Simulation summary

SnTlCl3 (R-3) was studied in r²SCAN+rVV10, where its computed band gap equals 3.7 eV.
InGaAl3N5 (R3m) was studied in DFT-PBEsol (remark: doubtful), where its mean high-frequency relative permittivity equals 5.600, its directionally averaged lattice thermal conductivity κ_L at 300 K equals 75.31 W/mK, its basal-plane (⊥ c) lattice thermal conductivity at T = 300 K equals 100.7 W/mK, its κ_ph ∥ c at 300 K equals 24.55 W/mK, its Tr(κ_L)/3 at 300 K with zero isotopic mass variance equals 78.61 W/mK and its n_avg (long-wavelength limit, mean over directions) equals 2.366.
Within HISS, AlGaInBAs2N2 (P1) (remark: doubtful: the cell and its end members may not have kept one structure) is found to have a formation energy referenced to the I-4 phases of InGaAlBAs4 and InGaAlBN4 of 171.9 meV/atom.
In experiments on Sc2O2S (hexagonal, P63/mmc), the formation enthalpy is -1828 kJ/mol (298 K). Within MACE-MPA-0 (machine-learned potential), Sc2O2S (Immm) is found to have a ΔE_f of -3.1 eV atom⁻¹.